Calculated properties

## InAl5As5P (Cm)
MACE-MPA-0+D3(BJ) (machine-learned potential) results
Hill shear modulus: 34.17 GPa
polycrystalline Young's modulus (Hill): 90.60 GPa
Γ-point frequency of the computational cell's topmost phonon branch: 416.1 cm^-1
mixing energy relative to Al5InP6 and Al5InAs6 in the Cm structure: -3.281 meV atom⁻¹

## Co3Se4 (tricobalt tetraselenide) (C2/m), (001)-oriented surface, film 5.4 angstroms in thickness
PET-OMat-S (machine-learned potential) results
surface energy σ: 0.69 J m⁻²

## GaMoSi (P3_212)
DFT (PBE) results
length of lattice vector a: 4.782 Å
lattice constant c: 6.602 Å
calculated density: 7.381 g/cc
nearest-neighbor distance averaged over all atoms: 2.592 Å
closest atom–atom distance: 2.588 Å

## CsKAg4Cl4IBr (Pm)
DFT (PBEsol) results
mean Cs–neighbor distance (6 nearest neighbors): 3.483 Å
mean K–neighbor distance (6 nearest neighbors): 3.298 Å

## Zr2BiNaO6 (C2/m)
revPBE results
directionally averaged hole effective mass (harmonic mean): 1.849 m0

## ordered GaTe0.5Se0.5 (P3m1), 2D slab, number of layers: 1
HSE06@PBE results
remark: doubtful
electron affinity χ: 3.50 eV

## AgSbBr4 (P2/m), 2D slab, layer count 2
PBE+D3(BJ) results
CBM effective mass: 0.43 m0

## NbSe2 (niobium diselenide) (P6_3/mmc)
optB88-vdW results
DOS near E_F (about ±0.2 eV): 0.961 states/eV per atom

## MgBaC2O6 (R-3m), (11-20)-oriented surface, film 5.0 angstroms in thickness
r2SCAN meta-GGA results
ionization potential: 6.80 eV

## ordered Sn0.25Si0.25Ge0.5 (Cm)
DFT (PBEsol) results
S-wave velocity of the polycrystalline material: 2.525 km s⁻¹
elastic Debye temperature θ_D: 282.4 K

## TiGeO4 (P2_1/c), (001)-oriented surface, film 9.8 angstroms in thickness
HSE06 hybrid DFT results
theoretical minimum direct band gap: 3.743 eV

## ordered In0.5Ga0.5Sb (P3m1), (11-20)-oriented surface, film 9.1 angstroms in thickness
PBEsol+D3 results
ionization potential: 4.69 eV

## RbAsO2 (rubidium metaarsenite) (Pbcm)
PW91 results
remark: doubtful: it includes the strain energy of another functional's geometry
enthalpy of formation: -1.51 eV/atom

## Al2YSi2 (P-3m1)
DFT (PBEsol) results
theoretical band gap: 0.00 eV
experiment: band gap 0 eV (CaAl2Si2 type, a metal, no gap)

## ordered ZnS0.875Se0.125 (Pm), Al atom occupying a Zn lattice site (AlZn) (site 2 of 8), dopant: Al, 6.25%
DFT (PBE) results
theoretical largest energy gap near the Fermi level: 1.671 eV
theoretical occupied-unoccupied gap: 0.000 eV

## alpha-tantalum hemicarbide (P-3m1), P atom occupying a C lattice site (PC), 1/9 substitution
DFT (PBEsol) results
DOS near E_F (about ±0.4 eV): 0.328 states/eV per atom

## ordered CuGa0.5Al0.5O2 (Pnnm)
r2SCAN meta-GGA results
remark: doubtful
directionally averaged hole effective mass (harmonic mean): 4.624 m0

## Hf4CN (Cmmm), (010)-oriented surface, film 11.3 angstroms in thickness
DFT (PBE) results
remark: doubtful: it includes the strain energy of another functional's geometry
surface energy σ: 2.17 J m⁻²

## Zr6CoAlSb (P-62m)
DFT-LDA results
remark: doubtful: it includes the strain energy of another functional's geometry
enthalpy of formation: -0.49 eV/atom

## CoRh (R-3m)
DFT (PBE) results
DOS near E_F (about ±0.2 eV): 1.261 states/eV per atom
mean Fermi speed: 3.470 10⁵ m/s
spin polarization ratio near the Fermi energy: -12.70 %
maximum local spin moment: 1.702 μB

## rock-salt TiN (Fm-3m), (001) surface, 6.4 Å film
DFT (PBEsol) results
DOS near E_F (about ±0.2 eV): 0.403 states/eV per atom

## orthorhombic iridium monosilicide, (100)-oriented surface, film 11.1 angstroms in thickness
DFT (PBE) results
nearest-neighbor distance averaged over all atoms: 2.393 Å
slab thickness between the outermost nuclei: 10.03 Å
closest atom–atom distance: 2.360 Å

## Cd2MgTe3 (P3m1)
HSE06 hybrid DFT results
theoretical largest energy gap near the Fermi level: 1.778 eV
theoretical occupied-unoccupied gap: 1.778 eV

## NbS2Cl2 (C2/m), neutral Nb vacancy, 30-atom cell
DFT-LDA results
remark: doubtful: the moment doesn't fit the electron count, so bands are partly filled on this k-mesh
net magnetic moment of the simulation cell (spin only): 0.695 μB
maximum local spin moment: 0.100 μB

## SnPdAg2 (Pmn2_1), (100)-oriented surface, film 9.4 angstroms in thickness
DFT (PBEsol) results
nearest-neighbor distance averaged over all atoms: 2.793 Å
slab thickness between the outermost nuclei: 7.262 Å
closest atom–atom distance: 2.698 Å

## ordered WS0.5Se1.5 (Pmc2_1), 2D slab, number of layers: 1
HSE06@PBE results
remark: doubtful
electron affinity χ: 3.44 eV

## ordered Ba0.5Sr1.5ScNbO6 (P4mm)
DFT (PBE) results
remark: doubtful
CBM effective mass: 0.44 m0

## Al3GaIn2P3As3 (Cm), (010)-oriented surface, film 12.1 angstroms in thickness
WC results
ionization potential: 5.11 eV

## In2NP (R3m)
LAK results
DOS near E_F (about ±0.4 eV): 0.067 states/eV per atom

## RhCu2 (I4/mmm), (001) surface, 10.9 Å film
DFT (PBEsol) results
work function Φ: 4.35 eV

## Ta2Si (ditantalum silicide) (I4/mcm), neutral Si vacancy (VSi), Ta-rich limit, 24-atom supercell
PET-MAD-S 1.6 (machine-learned potential) results
E_f: 1.31 eV

## Ti2PbSrO6 (I-42m)
DFT-LDA results
remark: doubtful: the cell and its end members may not have kept one structure
mixing energy relative to SrTiO3 and PbTiO3 in the I4/mcm structure: -0.614 meV atom⁻¹